{"formula": "cubic AgAlF6KRb", "sg": "F-43m", "case": "neutral Ag vacancy (V_{Ag}), 40-atom simulation cell", "xc": "DFT-PBEsol", "mean outward shift of the defect site's first shell of neighbours [Å]": 0.042, "largest shift of a host atom [Å]": 0.348}
{"formula": "monoclinic Al4As2Ga2PSb3", "sg": "Pm", "case": "neutral Al-on-As antisite defect (Al_{As}) (site 2 of 2), 48-atom simulation cell", "xc": "DFT-PBEsol", "mean outward shift of the defect site's first shell of neighbours [Å]": 0.027, "largest shift of a host atom [Å]": 0.243}
{"formula": "In5Ga2AlSb8", "sg": "Amm2", "case": "neutral Ga-on-Sb antisite (next to 2 Ga and 2 In), 32-atom cell", "xc": "DFT-r2SCAN", "mean outward shift of the defect site's first shell of neighbours [Å]": -0.176, "largest shift of a host atom [Å]": 0.216}
{"formula": "hexagonal cadmium(II) telluride", "case": "neutral Te vacancy (V_{Te}), 36-atom simulation cell", "xc": "DFT-PBE", "mean outward shift of the defect site's first shell of neighbours [Å]": -0.307, "largest shift of a host atom [Å]": 0.761}